{"formula": "GeSiO4(100) slab", "sg": "P-421m", "case": "t_film = 8.6 Å", "xc": "HSEsol", "computed Eg (direct) [eV]": 4.876}
{"formula": "Cs2TiBrICl4(100) slab", "sg": "I4mm", "case": "t_film = 3.7 Å", "xc": "DFT-r2SCAN", "remark": "doubtful: it includes the strain energy of another functional's geometry", "γ_surf [J/m2]": 0.11}
{"formula": "Y4AsPSe3", "sg": "P-6m2", "xc": "DFT-r2SCAN", "cell volume per atom [Å³ per atom]": 27.5}
{"formula": "Al2PAs(11-20) slab", "sg": "R3m", "case": "t_film = 7.9 Å", "xc": "PBE+D3", "remark": "doubtful: it includes the strain energy of another functional's geometry", "γ_surf [J/m2]": 0.95}
{"formula": "L10 PdAu", "xc": "DFT-r2SCAN", "remark": "doubtful", "DOS within ~0.4 eV of EF [states/eV per atom]": 0.665}
{"formula": "Sn2GeSiO8", "sg": "P2/m", "xc": "BLYP", "CBM effective mass [m₀]": 0.25}
{"formula": "PtS", "sg": "P42/mmc", "case": "(101) surface, 9.0 Å film", "xc": "DFT-PBEsol", "ionisation energy [eV]": 5.43}
{"formula": "InSbSe3", "sg": "R3m", "xc": "PET-OMAD-S+D3(BJ) (machine-learned potential)", "enthalpy of formation [eV per atom]": -0.37}
{"formula": "PdZnAl", "case": "slab cut parallel to the (110) plane, ~8 Å thick, outermost Zn replaced by Ag", "xc": "DFT-PBEsol", "work function φ [eV]": 4.43}
{"formula": "Ge4SSe2Te", "sg": "Pm", "case": "neutral S antisite on the Se site (SSe) (site 1 of 2), pure-element reservoirs, 32-atom supercell", "xc": "optB86b-vdW", "remark": "doubtful: it includes the strain energy of another functional's geometry", "ΔEf [eV]": -0.20}
{"formula": "WMoO4", "sg": "Cm", "case": "sheet, 2 layers", "xc": "HSE06@PBE", "computed energy band gap [eV]": 1.76}
{"formula": "YNi5", "sg": "P6/mmm", "case": "Hf substituting for Y, 1 in 6", "xc": "DFT-r2SCAN", "remark": "doubtful: it includes the strain energy of another functional's geometry", "ΔE_sub [eV]": 0.24}
{"formula": "NiSi2 (nickel disilicide)", "sg": "Fm-3m", "case": "(111) surface, t_film = 12.4 Å", "xc": "DFT-r2SCAN", "remark": "doubtful: it includes the strain energy of another functional's geometry", "γ_surf [J/m2]": 1.10}
{"formula": "LaAlO3 (lanthanum aluminum oxide)", "sg": "I4/mcm", "xc": "DFT-PBE", "lattice parameter a [Å]": 5.389, "cell parameter along the c axis [Å]": 7.670}
{"formula": "ScInN2", "sg": "C2/m", "xc": "DFT-PBE", "remark": "doubtful: it includes the strain energy of another functional's geometry", "enthalpy of formation [eV per atom]": -0.76}
{"formula": "Ba2SrTi3O9", "sg": "Cmmm", "xc": "LAK", "remark": "doubtful: it includes the strain energy of another functional's geometry", "enthalpy of formation [eV per atom]": -3.47}
{"formula": "KMgAs(11-20) slab", "sg": "P63mc", "case": "t_film = 4.5 Å", "xc": "DFT-PBEsol", "ionisation energy [eV]": 3.00}
{"formula": "Na6SbBi", "sg": "P-6m2", "xc": "DFT-HSE06", "computed Eg (direct) [eV]": 0.574}
{"formula": "Sc2AlN3", "sg": "P2/m", "case": "neutral Sc vacancy (VSc) (site 3 of 3), cell size N_atoms = 24", "xc": "DFT-PBE", "remark": "doubtful: the moment doesn't fit the electron count, so bands are partly filled on this k-mesh", "M_tot per cell [μ_B]": 1.318, "highest spin moment of any atom [μ_B]": 0.313}
{"formula": "W2Mo", "sg": "Fmmm", "case": "(001) surface, 20.0 Å film", "xc": "DFT-PBE", "DOS within ~0.2 eV of EF [states/eV per atom]": 0.611}
{"formula": "LiMnAs", "sg": "P4/nmm", "case": "Zn substituting for Li, 1 in 8", "xc": "DFT-r2SCAN", "M_tot per cell [μ_B]": 0.000, "highest spin moment of any atom [μ_B]": 3.763}
{"formula": "Ti7Nb3Si6", "sg": "P-62m", "case": "Zr substituting for Ti (15-fold site), 1 in 14", "xc": "DFT-PBEsol", "DOS within ~0.4 eV of EF [states/eV per atom]": 0.763}
{"formula": "Cd3ZnSe4", "sg": "P-43m", "case": "As dopant on a Se site (AsSe), substituted fraction x = 1/16", "xc": "PBE+D3(BJ)", "remark": "doubtful: it includes the strain energy of another functional's geometry", "ΔE_sub [eV]": 2.05}
{"formula": "CSi7", "sg": "R3", "case": "P dopant on a Si site (PSi) (site 3 of 3), substituted fraction x = 1/28", "xc": "DFT-PBEsol", "DOS within ~0.4 eV of EF [states/eV per atom]": 0.212}